First-principles data

Calculations on a beryllium–titanium defect pair (Be_Ga–Ti_Ga) in β-Ga2O3 in C2/m, No. 12 (charge +1, spin 1/2, on the Ga site with 4 O at a mean 1.84 Å and the Ga site with 6 O at a mean 2.00 Å, about Cs symmetry, nucleus: Ga with 4 O at 1.83 to 1.88 Å, 3.35 Å from the atom with the most spin, mean of 2 alike) with PBEsol on HSE06 geometries (remark: the isotropic part lacks core polarization) yield an isotropic ⁶⁹Ga hyperfine coupling a of -11.7 MHz and an axial ⁶⁹Ga hyperfine coupling b (A∥ = a + 2b) of 0.28 MHz. Calculations on a substitutional lithium impurity at the zirconium site (Li_Zr) in baddeleyite (ZrO2) (charge -2, spin 1/2, about C1 symmetry, nucleus: O with 2 Zr at 2.17 to 2.23 Å and 1 Li at 2.18 Å, with the most spin) with DD-PBE0 on HSE06 geometries (remark: this charge is never the stable one) yield an isotropic ¹⁷O hyperfine coupling a of -37.8 MHz, an axial ¹⁷O hyperfine coupling b (A∥ = a + 2b) of -128 MHz, a quadrupole coupling eQVzz/h of ¹⁷O of -15.5 MHz and a net spin on the atom (in its Voronoi cell) of 0.884 electrons. Calculations on the second saddle point along the aqueous acid-hydrolysis pathway for Si-N bond scission in SiF3-NHCH3 by H3O⁺ (SiCN cluster model) (3 further explicit waters, etchant at 1 mol/L, associative path; at this point: H transfer) with B3LYP-D4/C-PCM yield a Si-N distance (bond to the leaving group) of 1.929 Å and a magnitude of the imaginary frequency of 487 cm-1. With r²SCAN on HSE06 geometries, we obtain for a lithium–sulfur defect pair (Li_Zn–S_O) in B4 ZnO (charge 0, spin 1/2, about Cs symmetry, nucleus: Zn with 3 O at 1.93 to 1.95 Å and 1 S at 2.30 Å, 2.3 Å from the atom with the most spin) (remark: this charge is never the stable one; the isotropic part lacks core polarization) an isotropic ⁶⁷Zn hyperfine coupling a of -12.6 MHz and an axial ⁶⁷Zn hyperfine coupling b (A∥ = a + 2b) of 1.58 MHz.